1. AlSb/GaSb on AlSb(001): HSE06 + SOC conduction band step from AlSb to GaSb -0.569 eV, valence band step from GaSb to AlSb -0.508 eV, calculated band gap Eg of AlSb 1.543 eV, calculated band gap Eg of GaSb 0.466 eV [measured: the interface of GaSb with AlSb: conduction band offset 0.51 eV (in size, (100) face, AlSb on GaSb(100), photoemission), valence band offset 0.4 eV (in size, superlattice, photoemission)]
2. ML phosphorene/TiN(110) interface: r2SCAN+rVV10 (remark: the sheet didn't stay whole) work of separation without relaxation 1.814 J/m^2, interfacial spacing 2.452 Å, WF of the contact 3.061 eV, vacuum level shift on adding the 2D layer 1.329 eV
3. WSe2/ZrSe3 van der Waals heterostructure: HSE06 with r2SCAN's spin-orbit shift calculated band gap Eg of ZrSe3 1.222 eV, calculated band gap Eg of WSe2 1.720 eV
4. film of Fe(110) on NaCl(001) (rock salt type): r2SCAN+rVV10 with HSE06 band edges Schottky barrier height for electrons 2.40 eV